r2SCAN gives neutral Si_Ni in E-phase NiSiTi (24-atom supercell, elemental reference states) an E_f of 1.33 eV.
PBEsol gives neutral V_Se (next to 1 Cd and 3 Hg) in CdHg₆MgSe₈ (Amm2) (32-atom supercell, elemental reference states) an E_f of 1.66 eV.
r²SCAN+D3(BJ) gives a neutral Se vacancy in ZrSnS3Se (Cm) (36-atom cell, from the pure elements) an E_f of 1.45 eV.
PET-OMat-S (machine-learned potential) gives neutral V_Sc in P₂Ru₂Sc (I4/mmm) (25-atom supercell, elemental reference states) an E_f of 2.92 eV.
PBEsol gives neutral V_In (next to 4 As) in AgAs₂In₃S₂ (P-4m2) (32-atom supercell, elemental reference states) (remark: doubtful) an E_f of 2.90 eV.
r²SCAN+SOC predicts that neutral V_Hf in HfSi₂Ta₂ (P4/mbm) (30-atom supercell, elemental reference states) has an E_f of 3.64 eV.
r2SCAN gives neutral V_Hf (next to 12 Fe, 3 Ga and 1 Hf) in Fe₈GaHf₃ (Cm) (36-atom supercell, elemental reference states) (remark: doubtful) an E_f of 3.75 eV.
TM gives neutral V_Ga (site 5 of 5) in Ga₅In₂Sb₇ (P1) (28-atom supercell, elemental reference states) (remark: doubtful: it includes the strain energy of another functional's geometry) an E_f of 2.03 eV.
HSE06 predicts that neutral Pt_Rh in PtRhScY (P4mm) (32-atom supercell, elemental reference states) (remark: doubtful: it includes the strain energy of another functional's geometry) has an E_f of -0.37 eV.
PET-OMat-S (machine-learned potential) gives neutral V_Te in Lu₂Te₃ (lutetium sesquitelluride) (R-3) (30-atom supercell, Te-rich conditions) an E_f of 3.61 eV.
PET-OMAD-S (machine-learned potential) predicts that neutral V_Zr (14-fold site) in IrNZr₃ (Cmcm) (30-atom supercell, elemental reference states) has an E_f of 3.74 eV.
r²SCAN+SOC gives neutral Hᵢ in Al₁₁FeLa (P-1) (26-atom supercell, elemental reference states) (remark: doubtful: it includes the strain energy of another functional's geometry) an E_f of 0.24 eV.
HSE06 predicts that neutral V_S in a sheet of HfS₂Se₄Sn₂ (27-atom supercell, elemental reference states) has an E_f of 1.16 eV.
PBEsol predicts that neutral Zn_Ir in Ir₂ZnZr (Fm-3m) (32-atom supercell, elemental reference states) has an E_f of 1.11 eV.
PBEsol predicts that neutral V_Ge (site 1 of 6) in GeSn (P3m1) (36-atom supercell, Ge-rich conditions) has an E_f of 1.48 eV.
HSE06 predicts that neutral Al_Mo (next to 12 Al) in Al₁₀Cu₂Mo₃W (Cmmm) (32-atom supercell, elemental reference states) (remark: doubtful: it includes the strain energy of another functional's geometry) has an E_f of 2.86 eV.